Calculated properties

the Si-terminated (021) surface of C49-TiSi2 containing one Pd-on-Ti point defect at a depth of 1.0 Å (axes a < c < b) was studied in r2SCAN+rVV10 on rescaled rev-vdW-DF2 geometries (remark: the same calculation in rev-vdW-DF2 missed its lab check on pure metals; the real surface would probably be partly covered by its own adatoms), where its substitution energy E_sub (Pd on the Ti site, elemental solid reference states) equals 1.26 eV and its energy of the impurity at this site relative to the same kind of site 4.5 Å deep (negative means more stable here) equals -1.41 eV.
Within BEEF-vdW on rescaled rev-vdW-DF2 geometries, substitutional Zr at the Nb site 0.7 Å below the Si-terminated NbSi2(10-12) surface (remark: the same calculation in rev-vdW-DF2 missed its lab check on pure metals) is found to have a substitution energy E_sub (Zr on the Nb site, elemental solid reference states) of -0.11 eV and an energy of the impurity at this site relative to the same kind of site 4.1 Å deep (negative means more stable here) of -0.35 eV.
Zr substituted for one N atom 4.8 Å below the N-terminated ε-TaN(10-11) surface (Zr relaxes off the site) was studied in BEEF-vdW on rescaled rev-vdW-DF2 geometries (remark: the same calculation in rev-vdW-DF2 missed its lab check on pure metals; metastable, as a structure with a displaced host atom lies over 1 eV lower), where its Zr-for-N substitution energy vs. solid Zr (Zr source) and NH3(g) less 3/2 H2 (N sink) equals 10.41 eV.
one Sb atom filling a single Ni vacancy 0.1 Å beneath the Ni/Si-terminated (010) facet of NiSi (axes b < a < c, Sb relaxes off the site) was studied in r2SCAN+rVV10 on rescaled rev-vdW-DF2 geometries (remark: the same calculation in rev-vdW-DF2 missed its lab check on pure metals), where its substitutional formation energy E_f (μ_Sb from gaseous SbH3 minus 3/2 H2, μ_Ni from ferromagnetic solid Ni) equals -1.28 eV and its energy of the impurity at this site relative to the same kind of site 5.0 Å deep (negative means more stable here) equals -4.74 eV.
Within rev-vdW-DF2, Zn in place of one Ti atom 3.1 Å below the Si/Ti-terminated TiSi(210) surface (axes b < c < a) (remark: this method missed its lab check on pure metals) is found to have a substitution energy E_sub (Zn on the Ti site, elemental solid reference states) of 2.85 eV and an energy of the impurity at this site relative to the same kind of site 5.1 Å deep (negative means more stable here) of -0.30 eV.
H in place of one Ru atom 3.9 Å below the stepped Ru(10-15) surface (H sits at the side of the vacancy, whose formation is included) was studied in r2SCAN+rVV10 on rescaled rev-vdW-DF2 geometries (remark: the same calculation in rev-vdW-DF2 missed its lab check on pure metals), where its substitution energy E_sub, H on Ru site, μ_H = ½ μ(H2, gas), μ_Ru = μ(bulk Ru) equals 2.54 eV.
Pt_Si defect 2.3 Å beneath the Mo/Si-terminated tetragonal MoSi2(110) surface was studied in rev-vdW-DF2 (remark: this method missed its lab check on pure metals), where its substitution energy E_sub (Pt on the Si site, elemental solid reference states) equals 1.95 eV and its energy of the impurity at this site relative to the same kind of site 4.5 Å deep (negative means more stable here) equals -0.28 eV.
Ir in place of one Ti atom 2.2 Å below the TiN(100) surface was studied in rev-vdW-DF2 (remark: this method missed its lab check on pure metals), where its substitution energy E_sub (Ir on the Ti site, elemental solid reference states) equals 6.48 eV and its energy of the impurity at this site relative to the same kind of site 4.2 Å deep (negative means more stable here) equals -0.44 eV.